Simulation summary

1. rutile TiO2 supercell (16 formula units) with 1 B and 1 Ta substituting for Ti atoms, lowest-energy configuration found, relaxed to zero stress, space group P1, ideal rutile axes with a ≤ b, single domain at 0 K and constant strain: DFT (LDA) (remark: the same calculation in r2SCAN+rVV10 missed its lab check; the rutile cell can't hold a distortion that may lower it; the cell is polar, so this may be a frozen ferroelectric's response; undoped rutile TiO2 comes out much too soft) mean static dielectric constant ε_0 129, zero-frequency relative permittivity along a 112, static dielectric constant along b 116, ε_c(0) 158
2. hexagonal BN, oxygen substitutional on nitrogen (O_N), spin state with total moment 0 μB for defect charge +1 and 1 μB for defect charge 0: DFT-r2SCAN (remark: from an extrapolated curve; such values missed their lab check) lattice relaxation energy in charge state 0, starting from the relaxed structure of charge state +1 1.01 eV, S (q = 0, from the q = +1 geometry) 20
3. one H2 molecule on free-standing monolayer 1H-MoS2 with a vacancy of one Mo and three of its S neighbours (cut from the upper face): HSE06-D3(BJ) on r²SCAN+rVV10 geometries (remark: r2SCAN+rVV10 missed its lab check on the few such cases measured; the defect has reconstructed, with an atom moved to another site; one such state, which may not be the lowest) energy with respect to the free gas in the chemisorbed configuration 0.037 eV
4. hexagonal La2O3 (P-3m1), F on O's site next to Zr on La's site, charge +1, spin 1/2, on the O site with 6 La at a mean 2.73 Å, about C1 symmetry, nucleus: F with 5 La at 2.62 to 2.92 Å and 2 O at 2.95 to 3.00 Å, part of the defect, 3.32 Å from the atom with the most spin: r²SCAN on HSE06 geometries (remark: in a test radical the isotropic part was over 25% off the all-electron value) a_iso(¹⁹F) 10.8 MHz, ¹⁹F axial hyperfine parameter (A∥ − a_iso)/2 2.16 MHz